Computed values

crystal & symmetry & system & expt. & functional & formation energy [eV/atom] \\
\hline
SrRh2Ge4 & Pm, No. 6 & - & - & r2SCAN meta-GGA & -0.6 \\
Mn13O16(PO4)2 & F222, No. 22 & - & - & r2SCAN+U & -2.1 \\
Ru3AlSb4 & Pm, No. 6 & - & - & r2SCAN+rVV10 & -0.1 \\
Fe3Sb & P63/mmc, No. 194 & - & - & r2SCAN meta-GGA & 0.1 \\
TaVMn2 & Fm-3m, No. 225 & - & - & r2SCAN meta-GGA & -0.1 \\
Fe9BeAl17 & I4mm, No. 107 & - & - & r2SCAN meta-GGA & -0.2 \\
Ag2BiIO6 & P-1, No. 2 & - & - & r2SCAN+rVV10 & -0.6 \\
ZrAsTe & Immm, No. 71 & - & - & r2SCAN+rVV10 & -1.0 \\
HfTi3O5 & P21/c, No. 14 & - & - & r2SCAN+U & -3.0 \\
Mg3Mn2O5 & I4/mmm, No. 139 & - & - & r2SCAN+U & -2.6 \\
LiMg8Mn2ScV3O15 & Cm & - & - & r2SCAN+U & -2.7 \\
Ni3BiN & Cmcm, No. 63 & - & - & r2SCAN+rVV10 & 0.0 \\
Sr4ZnO5 & Pmc21, No. 26 & treated as non-magnetic & - & r2SCAN meta-GGA & -2.7 \\
Cr2ZnGe & P21/m, No. 11 & - & - & r2SCAN meta-GGA & 0.0 \\
Zn3Si7P6 & I-43m & - & - & LAK & -0.3 \\
cubic ZrO2 & - & - & ZrO2 (baddeleyite, P21/c): formation enthalpy -258.2 kcal/mol & r2SCAN meta-GGA & -3.7 \\
Bi2S3 & R-3m, No. 166 & - & Bi2S3 (orthorhombic, Pnma): formation enthalpy -143.1 kJ/mol (298 K) & r2SCAN+rVV10 & -0.4 \\
KTeCl6 & C2/c & - & - & r2SCAN+rVV10 & -1.1 \\
Sr2Nb2O5 & Ibam, No. 72 & - & - & r2SCAN meta-GGA & -2.9 \\
Al2RhO5 & C2/c, No. 15 & - & - & r2SCAN meta-GGA & -2.4 \\
In2TeO6 & Pbcn, No. 60 & treated as non-magnetic & - & r2SCAN meta-GGA & -1.5 \\
FeCoNi2B2 & P-42m, No. 111 & - & - & DFT (PBEsol) & -0.3 \\
Co4Rh5Be3 & P4/mmm & - & - & DFT (PBEsol) & -0.2 \\
La3Fe4Sn13 & Pm-3n & - & - & r2SCAN meta-GGA & -0.2 \\